Simulation summary

According to dielectric-dependent range-separated hybrid r²SCAN, Zn at the Sn site of monolayer SnS in its puckered, phosphorene-type phase (free-standing) (remark: a charge is only barely stable) has a most stable charge with Fermi level in mid gap of 0.00 e, a highest stable charge of 2 e and a lowest stable charge of -2 e.
According to dielectric-dependent range-separated hybrid r²SCAN, P_S in free-standing monolayer penta-PdS2 has a most stable charge with Fermi level in mid gap of 0.00 e, a highest stable charge of 1 e and a lowest stable charge of -1 e.
At the dielectric-dependent range-separated hybrid r²SCAN level, substrate-free 1L h-BN with one adsorbed I atom shows a most stable charge with Fermi level in mid gap of 0.00 e, a highest stable charge of 1 e and a lowest stable charge of -1 e.
At the dielectric-dependent range-separated hybrid r²SCAN level, S_i within the layer of freestanding monolayer MoS2 (2H phase) under a biaxial tensile strain of 2% (remark: a charge is only barely stable) shows a most stable charge with Fermi level in mid gap of 0.00 e, a highest stable charge of 2 e and a lowest stable charge of 0.00 e.
At the rev-vdW-DF2 level, a single-atom Cl adsorbate on free-standing penta-PdSe2 monolayer shows a most stable charge with Fermi level in mid gap of 0.00 e.
At the dielectric-dependent range-separated hybrid r²SCAN level, an adatom of Ni on free-standing monolayer 1T-HfSe2 (remark: a charge is only barely stable) shows a most stable charge with Fermi level in mid gap of 0.00 e, a highest stable charge of 2 e and a lowest stable charge of -1 e.
At the dielectric-dependent range-separated hybrid r²SCAN level, Se-site Fe in free-standing 2H-MoSe2 single layer shows a most stable charge with Fermi level in mid gap of 0.00 e, a highest stable charge of 1 e and a lowest stable charge of -1 e.
At the HSE06 hybrid DFT level, N on Si's site in free-standing monolayer WSi2N4 (remark: a further charge may be stable) shows a most stable charge with Fermi level in mid gap of -1 e, a highest stable charge of 0.00 e and a lowest stable charge of -2 e.
At the dielectric-dependent range-separated hybrid r²SCAN level, N_ad on free-standing ML 2H-WS2 shows a most stable charge with Fermi level in mid gap of 0.00 e, a highest stable charge of 1 e and a lowest stable charge of -1 e.
At the dielectric-dependent range-separated hybrid r²SCAN level, free-standing puckered monolayer GeSe with two neighboring selenium vacancies in the same atomic plane (remark: a charge is only barely stable) shows a most stable charge with Fermi level in mid gap of 0.00 e, a highest stable charge of 2 e and a lowest stable charge of -2 e.
At the r²SCAN+rVV10 level, W-for-S substitution in a suspended 2H Janus WSSe monolayer shows a most stable charge with Fermi level in mid gap of 0.00 e.
At the dielectric-dependent range-separated hybrid r²SCAN level, H adatom on free-standing monolayer InSe shows a most stable charge with Fermi level in mid gap of 1 e, a highest stable charge of 1 e and a lowest stable charge of -1 e.